Calculated properties

Crystal  Space group  System  Method  Remark  Result  lab value
Ga$_6$Co$_5$  Immm, #71  +2% [100] uniaxial strain  MS-PBEl  doubtful: the average over energy may be far from the value at the Fermi level itself, and can even change the other way  density of states within about 0.4 eV of the Fermi level 0.453 states/eV per atom  -
AgCuTiF$_8$  P3m1, #156  under 4 GPa  r2SCAN meta-GGA  -  volume 12.4 Å³/atom  -
Ti  P6/mmm, #191  +1% [0001] uniaxial strain  HSE12s  -  mean Fermi velocity 2.139 10⁵ m/s; energy relative to the unstrained cell 1.742 meV/atom; uniaxial stress, positive in tension 3.105 GPa  -
ordered AlGeTe$_{0.5}$Se$_{0.5}$  P2/m, #10  -  r2SCAN+rVV10  -  formation energy -0.45 eV/atom  -
RuCo3Cu  R3m  -  DFT (PBEsol)  -  density of states within about 0.2 eV of the Fermi level 1.154 states/eV per atom; spin polarisation near the Fermi level -33.41 %; largest spin moment on one atom 1.653 μB  -
HoY2O4I  P4/mmm  -  HSE06 hybrid DFT  -  theoretical band gap 2.63 eV  -
PbZnSbF  P4/nmm  -  SevenNet-0 (machine-learned potential)  -  volume 22.0 Å³/atom  -
Ir$_6$WTi  P-6m2, #187  -  SevenNet-0 (machine-learned potential)  -  elastic constant C44 84.88 GPa; Poisson's ratio (Hill average) 0.372; longitudinal speed of sound in a polycrystal 4.713 km/s; transverse speed of sound in a polycrystal 2.127 km/s; elastic Debye temperature 291.2 K  -
Pt3Ni5Ge3Si5  Cm  at 3 GPa  r2SCAN+rVV10  -  density of states within about 0.4 eV of the Fermi level 0.294 states/eV per atom  -
Pb4SnSTe4  I4/mmm  -  HSE06 hybrid DFT  -  theoretical band gap 0.66 eV  -
Al$_6$CoRh$_5$  Cmmm, #65  -  r2SCAN meta-GGA  -  formation energy -1.05 eV/atom  -
ScY$_3$O$_6$  R-3, #148  ε$_{biax}$ = +2.25% in the (10-10) plane  DFT (PBEsol)  -  energy relative to the unstrained cell 10.93 meV/atom; mean in-plane stress, positive in tension 5.667 GPa  -
B2 TiNi  Pm-3m  -  PET-OMat-S (machine-learned potential)  -  formation energy -0.36 eV/atom  formation enthalpy = -15.9 kcal/mol (CsCl type, 298 K)
NiBaF$_6$  R-3m, #166  ε$_{biax}$ = +3% in the (0001) plane  SevenNet-l3i5 (machine-learned potential)  -  energy relative to the unstrained cell 6.385 meV/atom; mean in-plane stress, positive in tension 2.216 GPa  -
C3H6Cl6Si3  P-1  at 0.5 GPa  r2SCAN+D3(BJ)-ATM  -  theoretical band gap 5.78 eV  -
AlRuBi$_2$O$_6$  R-3, #148  ε$_{biax}$ = +1.5% in the (0001) plane  r2SCAN meta-GGA  -  density of states within about 0.2 eV of the Fermi level 0.426 states/eV per atom; spin polarisation near the Fermi level -99.96 %; largest spin moment on one atom 0.759 μB; energy relative to the unstrained cell 6.217 meV/atom; mean in-plane stress, positive in tension 5.851 GPa  -